Simulation summary

formula & space group & functional & log moment slope with log volume & hydrostatic bulk modulus [GPa] \\
\hline
V2Ni3Pd2 & C2/m & r2SCAN & 4.69 & 210 \\
YMg2Ni9 & R-3m & r2SCAN & 1.40 & 148 \\
Ta$_{3}$Mn$_{2}$Rh & No. 123 & r2SCAN & 2.74 & 250 \\
Ca3RuN3 & P63/m & r2SCAN & 1.64 & 84.1 \\
Sc2Zr3 & R-3m & r2SCAN & 1.88 & 71.1 \\
Y$_{2}$Co$_{3}$Ni & No. 166 & r2SCAN & 1.17 & 110 \\
SrY(BO$_{3}$)$_{2}$ & No. 148 & r2SCAN & 0.11 & 86.2 \\
CrCoNi6 & Amm2 & r2SCAN & 1.38 & 198 \\
CoRhSb2 & P-3m1 & r2SCAN & 15.6 & 127 \\
Ti$_{3}$Mn$_{8}$Ga & No. 8 & r2SCAN & 1.96 & 70.9 \\
MnFe$_{3}$ & No. 194 & r2SCAN & 0.96 & 118 \\
CrCo$_{2}$Pd$_{9}$ & No. 123 & r2SCAN & 0.41 & 172 \\
Sr2Fe2Si2C & C2/m & r2SCAN & 3.64 & 52.0 \\
Ti$_{5}$NbCo$_{4}$ & No. 123 & r2SCAN & 1.93 & 154 \\
Ti$_{4}$NiAl$_{11}$ & No. 99 & r2SCAN & 1.19 & 119 \\
Mn$_{2}$Ga$_{5}$ & No. 127 & r2SCAN & 1.63 & 82.3 \\